Task: estimate the r2SCAN meta-GGA result for K2MgZrSe2S2 [P2/m].
Answer: volume 25 Å³ per atom

Task: estimate the HSE06 hybrid DFT result for Al3Cu2Ru [P4/mmm, #123] (remark: doubtful).
Answer: density of states within about 0.4 eV of the Fermi level 0.167 states/eV per atom

Q: What does DFT (PBEsol) give for Ga2IrLa5(100) [Pbam, #55] (15.8 Å slab)?
A: The density of states within about 0.2 eV of the Fermi level is 1.134 states/eV per atom.

Task: estimate the HSE06 hybrid DFT result for a neutral Y interstitial in YScCSe [P63mc] (32-atom cell, from the pure elements) (remark: doubtful: it includes the strain energy of another functional's geometry).
Answer: formation energy 5.6 eV

Task: estimate the HSE06 hybrid DFT result for MnAgBr3 [C2/m, #12].
Answer: shortest distance between two atoms 2.630 Å

Q: What does HISS give for the (010) surface of AgCuSnTe3 [P21/m] (4.3 Å film) (remark: doubtful: this k-mesh is coarse for a metal)?
A: The ionization energy is 5.0 eV.

Task: estimate the HSE06 hybrid DFT result for CsGaH4 [Pnma].
Answer: calculated smallest direct gap 6.103 eV

Task: estimate the DFT-LDA result for Na2RbCs3As2 [P3m1, #156] (remark: doubtful: it includes the strain energy of another functional's geometry).
Answer: energy of mixing from Rb2NaAs and Cs2NaAs in the P63/mmc structure 0.291 meV/atom

Q: What does r2SCAN+rVV10 give for LiFeSi2O6 [C2/c] (remark: not the ground state)?
A: The largest spin moment on one atom is 4.050 μB.

Task: estimate the DFT (PBEsol) result for P substituting for S (next to 1 Mg and 3 Mn) in Mg2CrMn3S8 [R-3m] (1 in 16).
Answer: density of states within about 0.4 eV of the Fermi level 0.581 states/eV per atom, spin polarisation near the Fermi level -65.05 %, net spin moment of the cell 19.37 μB and largest spin moment on one atom 2.646 μB

Q: What does BLYP give for beta-copper(II) orthovanadate (remark: not the ground state; doubtful: the moment doesn't fit the electron count, so bands are partly filled on this k-mesh)?
A: The largest spin moment on one atom is 0.499 μB.

Q: What does EAM (force field) give for Cu2Au7 [P-62m, #189]?
A: The elastic constant C11 is 267.0 GPa, the elastic constant C12 is 187.0 GPa, the elastic constant C13 is 148.7 GPa, the elastic constant C33 is 239.6 GPa and the elastic constant C44 is -12.54 GPa.